Simulation summary

We ran HSE06 hybrid DFT on Li2ZnTiO4 in I-42m and found that its net magnetic moment μ is 0.00 μB per atom.

When MgCdSn in F-43m is calculated with r2SCAN meta-GGA, the ΔE_f is -0.10 eV/atom.

We ran PBEsol+DMFT at 600 K with a fixed double counting, paramagnetic on ScTiCo2 in Fm-3m, no. 225 (double counting: fixed, kelvin: 600) and found that its E_g (DMFT, paramagnetic) is 0.0 eV, its DMFT mass enhancement is 1.6, its Sommerfeld parameter γ per f.u. in dynamical mean-field theory (DMFT) is 18.2 mJ/(mol K²), its largest screened local moment along one axis from paramagnetic DMFT is 0.4 Bohr magnetons and its largest DMFT instantaneous local moment m_inst along the spin quantisation axis is 1.62 Bohr magnetons.

When BeMnF4 in I41/a, no. 88 is calculated with r²SCAN+U, the largest local moment is 4.37 Bohr magnetons, the saturation magnetic polarisation J_s is 0.99 T and the ferromagnetic stabilization energy relative to the lowest competing magnetic order is 0.0 meV per magnetic atom.

When SnAsTe in P-3m1, no. 164 is calculated with r²SCAN+rVV10, the V/N is 27.0 Å^3/atom.

When thallium fluoride in Fm-3m, no. 225 is calculated with HSE06 hybrid DFT, the theoretical minimum direct band gap is 2.98 eV.

We ran r2SCAN meta-GGA on YZnGa in P63/mmc and found that its ΔE_f is -0.66 eV/atom.

We ran r2SCAN meta-GGA on calcium magnesium orthosilicate in C2/c, no. 15 and found that its theoretical minimum direct band gap is 5.50 eV.

We ran r2SCAN meta-GGA on KEuCo2O6 in P4/mmm, no. 123 and found that its theoretical density is 6.31 g/cc, its E_coh is 4.63 eV/atom and its electronic density of states at the Fermi level N(E_F) is 0.48 per eV per atom.

We ran r2SCAN meta-GGA on germanium in P-3m1, no. 164 and found that its theoretical density is 5.25 g/cc, its energy relative to competing phases is 86 meV per atom, its E_coh is 3.79 eV/atom and its electronic density of states at the Fermi level N(E_F) is 0.21 per eV per atom. In experiments on Ge (Fd-3m), the cohesive energy is 3.86 eV per atom (0 K). In experiments on Ge (fcc, Fd-3m), the density is 5.32 g/cm³ (293 K).

When LuCo3Ge2 in P6/mmm is calculated with DFT (PBE), the theoretical density is 9.58 g/cc, the energy relative to competing phases is 15 meV per atom, the E_coh is 4.89 eV/atom and the electronic density of states at the Fermi level N(E_F) is 0.44 per eV per atom.

When CsLiMn2Sb2 in I4mm, no. 107 is calculated with r²SCAN+rVV10, the net magnetic moment μ is 0.00 μB per atom.

When LiCuSc2S4 in C2/m is calculated with r2SCAN meta-GGA, the ΔE_f is -1.69 eV/atom.

We ran r²SCAN+D4 on tellurium tetrabromide in I-43m, no. 217 and found that its ΔE_f is -0.41 eV/atom. In experiments on TeBr4 (C2/c), the formation enthalpy is -190.4 kJ/mol, or -0.3947 eV/atom (298.15 K).

We ran r2SCAN meta-GGA on YbScAs in P-62m and found that its largest local moment is 0.62 Bohr magnetons, its saturation magnetic polarisation J_s is 0.31 T, its abs((N_↑ − N_↓)/(N_↑ + N_↓)) at E_F is 26 % and its ferromagnetic stabilization energy relative to the lowest competing magnetic order is 79 meV per magnetic atom.

When vanadium tetrachloride in P-43m, no. 215 is calculated with r²SCAN+rVV10, the largest local moment is 0.86 Bohr magnetons, the saturation magnetic polarisation J_s is 0.00 T and the ferromagnetic stabilization energy relative to the lowest competing magnetic order is -8 meV per magnetic atom.

We ran DD-RSH-CAM with spin-orbit coupling on Cs2Si2S5 in I-42m and found that its theoretical E_gap is 5.09 eV.

When Na2C2O4 in Immm is calculated with PBE0, the net magnetic moment μ is 0.00 μB per atom.

We ran r²SCAN+U on BaCoIO6 in P-31c, no. 163 and found that its V/N is 14.3 Å^3/atom.

We ran r²SCAN+U on BaFeO2 in C2/c, no. 15 and found that its ΔE_f is -2.19 eV/atom.

We ran r2SCAN meta-GGA on VRh in P4/mmm, no. 123 and found that its net magnetic moment μ is 0.00 μB per atom.

We ran HSE06 hybrid DFT on Cu2Zn2Al4Te9 in C2 and found that its theoretical E_gap is 2.23 eV.

We ran HSE06 hybrid DFT on PdIF in Pca21, no. 29 and found that its theoretical minimum direct band gap is 1.46 eV.

When Ba2BiInSe5 in Cmc21, no. 36 is calculated with r²SCAN+rVV10, the theoretical density is 6.04 g/cc, the energy relative to competing phases is -24 meV per atom and the E_coh is 4.03 eV/atom. As measured, it has a density of 6.049 g/cm³ (single crystal, 293 K, X-ray density, single-crystal X-ray diffraction).